According to PBE+D4, AlNaTe2 (space group I4/mcm) (+1.5% [100] uniaxial strain) (remark: doubtful) has a directionally averaged hole effective mass (harmonic mean) of 0.497 m₀.
At the PBEsol level, Li2HOCl (space group Pnma) (+2.4% biaxial strain in (001), no Poisson relaxation) (remark: doubtful) shows a directionally averaged hole effective mass (harmonic mean) of 4.759 m₀.